Calculated properties

We ran rVV10 on a nanosheet of BiInI2Br4 [No. 1] (2-layer-thick film) and found that its cleavage energy is 0.25 J/m². We ran GGA-PBEsol on a (1 1 0)-oriented surface of CsRbPt3S4 [No. 42] (8.3-Å-thick slab) and found that its work function is 4.26 eV. When MnFe2Co [No. 156] is calculated with GGA-PBEsol, the volume is 9.9 Å³ per atom. When a neutral Th monovacancy (site 2 of 2) in ThGa [No. 62] (supercell of 32 atoms) is calculated with GGA-PBEsol, the density of states within about 0.4 eV of the Fermi level is 0.908 states/eV per atom.